A neutral La interstitial in LaB6 (Pm-3m) (28-atom cell) was studied in DFT-LDA, where its DOS near EF (about ±0.4 eV) equals 0.204 states/eV per atom.